Simulation summary

Be15Al4O21 in Cm (gap: HSE06, wavelength: 150, thickness: 500) was studied in r²SCAN with independent particles and HSE06's gap, where absorption reaches 1 per μm, where its optical absorption edge taken at α = 1 μm⁻¹ equals 8.90 eV.
Within r2SCAN, CsFeMoO5 in P3_121, #152 is found to have an E_f of -2.0 eV per atom.
Rh5AuC4 in P-3, #147 was studied in r2SCAN, where its ρ equals 9.88 g/cm³, its ΔE vs. competing phases equals 85 meV atom⁻¹, its cohesive energy of the solid equals 6.02 eV per atom and its DOS at EF equals 0.77 per eV per atom.
ScTaON2 in C2/m, #12 was studied in r2SCAN, where its E_f equals -2.1 eV per atom.